First-principles data

Within r2SCAN meta-GGA, NaSr2IO6 (space group P21/c) is found to have a b-axis hole mass m_h,b of 8.4 m0, a m_h* at 3° from [10−1] of 9.4 m0 and a valence-band hole effective mass at an angle of 22° to the reciprocal axis a* of 14 m0.
Within r2SCAN+rVV10, cesium manganese antimonide (CsMnSb) (space group #129) is found to have a hole effective mass in the ab plane of 0.56 m0.
C19H15N3O3 (space group #2) was studied in r2SCAN+rVV10, where its m_h* at 16° from [110] equals 9.4 m0, its m_h* at 9° from [1−10] equals 23 m0 and its effective mass of holes at 18° to the ab-plane normal equals 37 m0.
Within r2SCAN meta-GGA, orthorhombic Cu8SiSe6 is found to have a b-axis hole mass m_h,b of 0.51 m0, a m_h* along c of 1.4 m0 and a hole effective mass along the a axis of 3.3 m0.
Within r2SCAN meta-GGA, CdHCl (space group #14) is found to have a b-axis hole mass m_h,b of 0.57 m0, a hole effective mass at 3 degrees from the crystallographic a direction of 1.5 m0 and an effective mass of holes at 3° to the ab-plane normal of 1.7 m0.
Within r2SCAN meta-GGA, sodium praseodymium osmium oxide (NaPr2OsO6) (space group #14) is found to have a hole mass 7° off the c-axis of 6.2 m0 and a valence-band hole effective mass at an angle of 7° to the reciprocal axis a* of 16 m0.
Within r2SCAN meta-GGA, calcium thulium copper selenide (CaTmCuSe3) (space group #63) is found to have a m_h* along c of 0.61 m0, a hole effective mass along the a axis of 0.84 m0 and a b-axis hole mass m_h,b of 2.1 m0.
Ba2BeSb2 (space group Ibam) was studied in r2SCAN+rVV10, where its hole effective mass along the a axis equals 0.33 m0, its m_h* along c equals 0.60 m0 and its b-axis hole mass m_h,b equals 1.1 m0.
samarium chromium sulfide (SmCrS3) (space group #62) was studied in r2SCAN meta-GGA, where its b-axis hole mass m_h,b equals 0.35 m0, its hole effective mass along the a axis equals 0.49 m0 and its m_h* along c equals 2.5 m0.
lithium palladium neptunium sulfide (Li3PdNp2S6) (space group #12) was studied in r2SCAN meta-GGA, where its b-axis hole mass m_h,b equals 5.1 m0, its m_h* at 6° from [101] equals 5.9 m0 and its m_h* at 6° from [10−1] equals 9.7 m0.
Ga2Cu2TeS3 (space group #5) was studied in r2SCAN meta-GGA, where its effective mass of holes at 25° to the ab-plane normal equals 0.36 m0, its b-axis hole mass m_h,b equals 0.80 m0 and its hole effective mass at 25 degrees from the crystallographic a direction equals 1.8 m0.
Within r2SCAN+U+rVV10, TlGeVBr6 (space group P312) is found to have a hole effective mass in the ab plane of 2.6 m0 and a m_h* along c of 2.0 m0.